TaW3C4 (P-6m2), partner: Ni(001) | DFT (r2SCAN) | work of adhesion to Ni(001) by r2SCAN: 4.83 J/m²
alpha-WC, partner: Ni(001), face: (0 0 1) | DFT (r2SCAN) | work of adhesion to Ni(001) by r2SCAN: 5.84 J/m² | wetting ratio with Ni(001) by r2SCAN: 1.14